Ba4WN4Cl2 [P21/m, #11] / r²SCAN+rVV10 / 46 component of the elastic stiffness tensor in Voigt notation -1.1 GPa
YScNi2Ga2 [P-3m1, #164] / DFT-r2SCAN / 11 component of the elastic stiffness tensor in Voigt notation 195 GPa / 12 component of the elastic stiffness tensor in Voigt notation 97.5 GPa / 13 component of the elastic stiffness tensor in Voigt notation 65.9 GPa / 33 component of the elastic stiffness tensor in Voigt notation 126 GPa / 44 component of the elastic stiffness tensor in Voigt notation 38.9 GPa / 14 component of the elastic stiffness tensor in Voigt notation 5.6 GPa
NiTa2Te2O10 [P-1, #2] / r²SCAN+U / 44 component of the elastic stiffness tensor in Voigt notation 63.2 GPa / 55 component of the elastic stiffness tensor in Voigt notation 49.8 GPa / 66 component of the elastic stiffness tensor in Voigt notation 64.6 GPa / 14 component of the elastic stiffness tensor in Voigt notation 8.8 GPa / 15 component of the elastic stiffness tensor in Voigt notation -0.7 GPa / 16 component of the elastic stiffness tensor in Voigt notation -11.3 GPa
Sc2AsSe [R-3m] / DFT-r2SCAN / 11 component of the elastic stiffness tensor in Voigt notation 164 GPa / 12 component of the elastic stiffness tensor in Voigt notation 45.3 GPa / 13 component of the elastic stiffness tensor in Voigt notation 56.9 GPa / 33 component of the elastic stiffness tensor in Voigt notation 145 GPa / 44 component of the elastic stiffness tensor in Voigt notation 70.9 GPa / 14 component of the elastic stiffness tensor in Voigt notation 18.0 GPa
AgAl5 [P-1] / DFT-r2SCAN / 44 component of the elastic stiffness tensor in Voigt notation 41.7 GPa / 55 component of the elastic stiffness tensor in Voigt notation 41.6 GPa / 66 component of the elastic stiffness tensor in Voigt notation 37.5 GPa / 14 component of the elastic stiffness tensor in Voigt notation 8.0 GPa / 15 component of the elastic stiffness tensor in Voigt notation -0.4 GPa / 16 component of the elastic stiffness tensor in Voigt notation 0.3 GPa
La2Ni3AgAs4 [P-4m2, #115] / DFT-r2SCAN / 11 component of the elastic stiffness tensor in Voigt notation 168 GPa / 12 component of the elastic stiffness tensor in Voigt notation 81.6 GPa / 13 component of the elastic stiffness tensor in Voigt notation 85.1 GPa / 33 component of the elastic stiffness tensor in Voigt notation 170 GPa / 44 component of the elastic stiffness tensor in Voigt notation 59.0 GPa / 66 component of the elastic stiffness tensor in Voigt notation 39.9 GPa
Zr3PtC [Cmcm, #63] / DFT-r2SCAN / 44 component of the elastic stiffness tensor in Voigt notation 67.4 GPa / 55 component of the elastic stiffness tensor in Voigt notation 89.5 GPa / 66 component of the elastic stiffness tensor in Voigt notation 92.1 GPa
C5H12Br3Cu2N [P-1, #2] / r²SCAN+rVV10 / 44 component of the elastic stiffness tensor in Voigt notation 4.7 GPa / 55 component of the elastic stiffness tensor in Voigt notation 10.1 GPa / 66 component of the elastic stiffness tensor in Voigt notation 7.7 GPa / 14 component of the elastic stiffness tensor in Voigt notation 0.7 GPa / 15 component of the elastic stiffness tensor in Voigt notation -1.4 GPa / 16 component of the elastic stiffness tensor in Voigt notation 1.3 GPa